1. SnNb3S8 (space group R3m): DFT (LDA) N(E) within ~0.4 eV of EF 0.540 states/eV per atom